formula; system; method; ⟨d(N–O)⟩ over 2 O neighbors of the defect N [Å]
rhombohedral perovskite LaAlO₃; N-on-O substitution (NO), q = +3, point group C1; PBEsol at r²SCAN's lattice; 1.474